{"compound": "Si:Hf0.5Zr0.5O2 in the antipolar Pbca phase, 6.25 cation% Si", "system": "epitaxial constraint: polar phase (001), biaxial strain -1%, orientation of lowest energy for this phase, 1 SQS, Hf15Zr15Si2O64", "method": "r2SCAN", "remark": "not checked against measurements; the monoclinic phase is strongly distorted", "relative phase energy with the monoclinic film taken as zero [meV per formula unit]": 51.8}
{"compound": "Si-doped tetragonal HfO2 (P42/nmc) with 6.25% of the cation sites substituted", "system": "epitaxial constraint: polar phase (001), biaxial strain +2%, orientation of lowest energy for this phase, 1 SQS, Hf30Si2O64", "method": "LDA", "remark": "the same calculation in r2SCAN+rVV10 missed its lab check; the tetragonal cell is distorted, and is tetragonal only on average", "relative phase energy with the monoclinic film taken as zero [meV per formula unit]": 48.6}
{"compound": "Si:ZrO2 in the antipolar Pbca phase, 6.25 cation% Si", "system": "epitaxial constraint: polar phase (001), biaxial strain +2%, orientation of lowest energy for this phase, 1 SQS, Zr30Si2O64", "method": "LDA", "remark": "not checked against measurements", "relative phase energy with the monoclinic film taken as zero [meV per formula unit]": 90.6}
{"compound": "antipolar orthorhombic (Pbca) ZrO2 with Gd on 6.25% of the cation sites and compensating vacancies on 1.56% of the O sites", "system": "clamped to the polar phase's (111) plane at +3% biaxial strain, in its own lowest orientation, one quasi-random Zr30Gd2O63 cell", "method": "PBEsol", "remark": "not checked against measurements", "relative phase energy with the monoclinic film taken as zero [meV per formula unit]": 34.5}
{"compound": "Ge-doped tetragonal ZrO2 (P42/nmc) with 6.25% of the cation sites substituted", "system": "epitaxial constraint: polar phase (111), biaxial strain +3%, orientation of lowest energy for this phase, 1 SQS, Zr30Ge2O64", "method": "HSE06 on r2SCAN+rVV10 geometries", "remark": "the same calculation in r2SCAN+rVV10 missed its lab check; the tetragonal cell is distorted, and is tetragonal only on average", "relative phase energy with the monoclinic film taken as zero [meV per formula unit]": -5.0}